RPBE on r²SCAN geometries gives Y replacing Ru at the coherent twin interface with (111) twin plane in ruthenium metal (Fm$\bar{3}$m) (remark: not checked against measurements; the reference site may not be converged) an E$_{seg}$ at the site nearest the fault plane, negative for binding of 0.511 eV and a segregation energy at the lowest-energy site near the fault (negative = bound) of -0.121 eV. BEEF-vdW on rescaled rev-vdW-DF2 geometries predicts that C in place of one Ni atom 0.7 Å below the Si-terminated NiSi2(111) surface (C relaxes off the site) (remark: the same calculation in rev-vdW-DF2 missed its lab check on pure metals; reference state: a whole plane shifted sideways, so it may depend on the slab's size) has an energy change on moving the impurity to this site from an equivalent site 3.8 Å below the surface of -0.23 eV. r²SCAN (VASP) gives interstitial Ni at the intrinsic stacking fault on (111) in Ge (Fd-3m) (charge 0) (remark: not checked against measurements) a segregation energy for the most stable site in the planar fault, with negative values meaning binding of -0.224 eV. r²SCAN (VASP) predicts that hafnium replacing aluminum at the intrinsic stacking fault on the (111) plane in aluminium (Fm$\bar{3}$m) (remark: not checked against measurements; the reference site may not be converged) has an E$_{seg}$ at the site nearest the fault plane, negative for binding of -0.189 eV. RPBE on r²SCAN geometries predicts that Mo-site Hf at the energy barrier top for 1/2[1$\bar{1}$1] shear on (110) in molybdenum (Im$\bar{3}$m) (remark: not checked against measurements) has an E$_{seg}$ at the site nearest the fault plane, negative for binding of -0.168 eV. PBEsol on r²SCAN geometries predicts that Ga replacing B at the coherent twin interface with (111) twin plane in boron nitride (F$\bar{4}$3m) (rotational twin, charge state 0) (remark: not checked against measurements) has an E$_{seg}$ at the site nearest the fault plane, negative for binding of -0.148 eV and a segregation energy at the lowest-energy site near the fault (negative = bound) of -0.139 eV. RPBE on rescaled rev-vdW-DF2 geometries gives one O atom filling a single Si vacancy in the uppermost plane of the Ni/Si-terminated NiSi (111) facet (c > a > b cell setting, O does not stay on the site when relaxed) (remark: the same calculation in rev-vdW-DF2 missed its lab check on pure metals; reference state: a whole plane shifted sideways, so it may depend on the slab's size) an energy change on moving the impurity to this site from an equivalent site 4.9 Å below the surface of -2.66 eV. r2SCAN meta-GGA gives substitutional Pb solute on the Zr site at the (0001) deformation fault (I2) in zirconium (P6$_3$/mmc) (remark: not checked against measurements) an E$_{seg}$ at the site nearest the fault plane, negative for binding of -0.407 eV. r2SCAN meta-GGA predicts that Be replacing Nb at the coherent twin interface with (112) twin plane in niobium metal (Im$\bar{3}$m) (after shear displacement parallel to the boundary plane, starting from the ideal structure) (remark: not checked against measurements; the reference site may not be converged) has an E$_{seg}$ at the site nearest the fault plane, negative for binding of -0.137 eV. r2SCAN meta-GGA predicts that Cr on Rh's site at the antiphase boundary on (110) in RhAl (Pm-3m) (with a shift of 1/2[1-11], after sliding sideways from the ideal structure) (remark: not checked against measurements) has an E$_{seg}$ at the site nearest the fault plane, negative for binding of -0.332 eV. RPBE on rescaled r²SCAN geometries (VASP) gives Ru on Al's site at the coherent twin boundary on (111) in Al3Sc (Pm-3m) (a mirror twin) (remark: not checked against measurements) an E$_{seg}$ at the site nearest the fault plane, negative for binding of -0.189 eV. BEEF-vdW on rescaled rev-vdW-DF2 geometries predicts that the Si-terminated C54-TiSi$_2$(111) surface with one Si atom at 0.6 Å depth replaced by N (N relaxes to an off-site position, axes chosen so that a < b < c) (remark: the same calculation in rev-vdW-DF2 missed its lab check on pure metals; the clean surface is partly reconstructed; metastable, as a structure with a displaced host atom lies lower; reference state: metastable, as a structure with a displaced host atom lies lower) has an energy change on moving the impurity to this site from an equivalent site 4.4 Å below the surface of -1.92 eV. RPBE on rescaled r²SCAN geometries (VASP) predicts that magnesium replacing silver at the intrinsic stacking fault on the (111) plane in elemental silver (Fm$\bar{3}$m) (remark: not checked against measurements) has an E$_{seg}$ at the site nearest the fault plane, negative for binding of -0.008 eV. HSE06 on r²SCAN geometries predicts that In replacing Zn at the coherent twin interface with (111) twin plane in zinc(II) selenide (F$\bar{4}$3m) (rotational twin, charge state +1) (remark: not checked against measurements) has a dopant segregation energy at the site closest to the fault plane, taken from the side of the polar fault with the lower dopant energy, negative values meaning segregation is favored of -0.004 eV and a dopant segregation energy at the most favorable site near the fault, taken from the side of the polar fault with the lower dopant energy, negative values meaning segregation is favored of -0.006 eV. HSE06 on r²SCAN geometries (VASP) predicts that oxygen replacing arsenic at the intrinsic stacking fault on the (111) plane in indium(III) arsenide (F$\bar{4}$3m) (in the q = +1 charge state) (remark: not checked against measurements; uncertain by about 0.005 eV from the potential step across the fault) has a dopant segregation energy at the site closest to the fault plane, taken from the side of the polar fault with the lower dopant energy, negative values meaning segregation is favored of -0.011 eV and a dopant segregation energy at the most favorable site near the fault, taken from the side of the polar fault with the lower dopant energy, negative values meaning segregation is favored of -0.025 eV. BEEF-vdW on rescaled rev-vdW-DF2 geometries gives F in place of one Ti atom 2.2 Å below the TiN(100) surface (F does not stay on-site when relaxed) (remark: the same calculation in rev-vdW-DF2 missed its lab check on pure metals; metastable, as a structure with a displaced host atom lies lower; reference state: run without spin, though it may be magnetic) an energy change on moving the impurity to this site from an equivalent site 4.2 Å below the surface of -0.77 eV. r2SCAN meta-GGA predicts that substitutional Ti on the Mo site at a stacking fault on the (110) plane in moly disilicide (I4/mmm) (1/4[1$\bar{1}$1] translation across the fault plane) (remark: not checked against measurements) has an E$_{seg}$ at the site nearest the fault plane, negative for binding of -0.307 eV. RPBE on r²SCAN geometries gives Ru-site Sc at the (110) generalized stacking fault, at the energy maximum along the [001] slip path, in ruthenium monoaluminide (Pm$\bar{3}$m) (remark: not checked against measurements; the reference site may not be converged; the straight path's top, though a path that relaxes sideways is lower) an E$_{seg}$ at the site nearest the fault plane, negative for binding of -0.609 eV. HSE06 on r²SCAN geometries gives Mn on Cd's site at the I2 stacking fault on (0001) in CdSe (P63mc) (charge 0) (remark: not checked against measurements) an E$_{seg}$ at the site nearest the fault plane, negative for binding of 0.006 eV and a segregation energy at the lowest-energy site near the fault (negative = bound) of 0.002 eV. PBEsol on rescaled r²SCAN geometries (VASP) gives Al on Si's site at the double Shockley stacking fault (6,2) on (0001) in SiC (P63mc) (4H polytype, Zhdanov numbers counted towards the Si face, charge -1) (remark: not checked against measurements; uncertain by about 0.01 eV from the potential step across the fault) a segregation energy (on the site nearest the fault plane, negative if bound, from the bulk's hexagonal site, from the side of the polar fault on which the guest's energy is lower) of 0.215 eV and a segregation energy (on the lowest site near the fault, negative if bound, from the bulk's hexagonal site, from the side of the polar fault on which the guest's energy is lower) of 0.078 eV. r²SCAN+rVV10 on rescaled rev-vdW-DF2 geometries gives the Mo_Ni substitutional defect in the first atomic layer of the Ni-terminated δ-Ni$_2$Si(100) surface (crystal axes b, a, c in order of increasing length) (remark: the same calculation in rev-vdW-DF2 missed its lab check on pure metals) an energy change on moving the impurity to this site from an equivalent site 4.4 Å below the surface of 0.53 eV. r2SCAN meta-GGA predicts that substitutional Mg solute on the Zn site at the (0001) deformation fault (I2) in zinc(II) oxide (P6$_3$mc) (in the q = 0 charge state) (remark: not checked against measurements) has an E$_{seg}$ at the site nearest the fault plane, negative for binding of 0.023 eV, a segregation energy at the lowest-energy site near the fault (negative = bound) of 0.001 eV and a Δγ per 1% of sites (dilute random solution estimate) of 0.9 mJ/m². RPBE on r²SCAN geometries predicts that substitutional Pt on the Ir sublattice at an anti-phase boundary on (110) in IrAl (Pm$\bar{3}$m) (R = 1/2[1$\bar{1}$1], after in-plane sliding away from the ideal structure) (remark: not checked against measurements) has an E$_{seg}$ at the site nearest the fault plane, negative for binding of -0.764 eV. HSE06 on r²SCAN geometries (VASP) gives interstitial Ag at the intrinsic stacking fault on (111) in Si (Fd-3m) (charge +1) (remark: not checked against measurements) a segregation energy for the most stable site in the planar fault, with negative values meaning binding of -0.266 eV.